gaseous Y(OH)(OiPr)2, name: hydroxodiisopropoxoyttrium
functional: ωB97M-V//ωB97X-D3(BJ)
Y 5s weight in the excess-electron MO of the relaxed anion: 45 %
Y 4d weight in the excess-electron MO of the relaxed anion: 17 %
fraction of the excess-electron orbital not spanned by the occupied free-atom shells at the anion equilibrium geometry: 35 %
r_rms (added-electron orbital, anion at its optimized geometry): 2.9 Å